crystal & space group & method & remark & result \\
\hline
NdCeNa2Se4 & P2/m & HSE06 & 4f levels left out & theoretical least direct gap 2.66 eV \\
Sn2NiSc2 & C2/m & HSE06 & - & theoretical band gap 0.00 eV \\
Zn4Rh5Fe & P4/mmm & r2SCAN & - & interband ε2 (0.5 eV) 55; interband ε2 (0.75 eV) 33; interband ε2 (1 eV) 23; interband ε2 (1.25 eV) 16; interband ε2 (1.5 eV) 16; interband ε2 (2 eV) 18 \\
Cr2PbRb2O8 & R-3m & r²SCAN with spin–orbit coupling & - & r2SCAN gap with the coupling 2.48 eV \\
Zn4Pd4Zr3 & Immm & r2SCAN & - & volume 16.4 Å³ per atom \\
Y8Sb3Te4 & C2/m & r²SCAN+rVV10 & - & electrons per atom (filled shells, Te 5s) 1.6; band centre from the Fermi level (filled shells, Te 5s) -12.76 eV; electrons per atom (filled shells, Te 5p) 4.5; band centre from the Fermi level (filled shells, Te 5p) -4.46 eV \\
PuLa3Cs4O8 & R-3m & r2SCAN & - & electron density of states mass 0.63 m_e; effective density of conduction states at 300 K 1.3e+19 per cm³; distance to the next conduction band of its spin 0.00 eV; distance to the conduction bottom of the other spin 0.03 eV; hole density of states mass 8.3 m_e; effective density of valence states at 300 K 6e+20 per cm³ \\
EuMgH4 & Cmc21 & r2SCAN & - & effective density of valence states at 300 K 2e+20 per cm³; distance to the next valence band of its spin 0.09 eV; distance to the valence top of the other spin 2.38 eV \\
Al3Ga4MgBa2 & P-4m2 & r2SCAN & - & absorption of a small sphere in water (400 to 700 nm) 12 μm²/μm³; absorption of a small sphere in water (700 to 1350 nm) 5.5 μm²/μm³ \\
AlNiCoZr & F-43m & r2SCAN & - & interband ε2 (0.5 eV) 11; interband ε2 (0.75 eV) 16; interband ε2 (1 eV) 15; interband ε2 (1.25 eV) 14; interband ε2 (1.5 eV) 15; interband ε2 (2 eV) 32 \\
Ga2Ni3Zr & P6_3/mmc & r2SCAN & - & interband ε2 (0.5 eV) 77; interband ε2 (0.75 eV) 42; interband ε2 (1 eV) 26; interband ε2 (1.25 eV) 19; interband ε2 (1.5 eV) 18; interband ε2 (2 eV) 18 \\
AuNiV & I4mm & r2SCAN & - & theoretical band gap with spin-orbit coupling 0.00 eV \\
PdNa2F4 & P2_1/c & r2SCAN & - & mean electron mass 17.00 electron masses \\
RhCu2Br6 & C2/m & r²SCAN+U+rVV10 & - & volume 23.9 Å³ per atom \\
Au3Ag2Pd4 & C2/m & r2SCAN & - & plasma frequency 5.62 eV; rms Fermi velocity 6.95 ×10⁵ m/s; resistivity times mean free path 12.1 ×10⁻¹⁶ Ω m²; lowest plasma frequency 5.30 eV; highest plasma frequency 5.89 eV; resistivity times mean free path along best axis 11.1 ×10⁻¹⁶ Ω m² \\
GaFe3Li4O8 & R-3m & r²SCAN+U & - & nearest neighbours (Ga–O) 2.01 Å; nearest neighbours (Fe–O) 2.03 Å; nearest neighbours (Li–O) 2.14 Å \\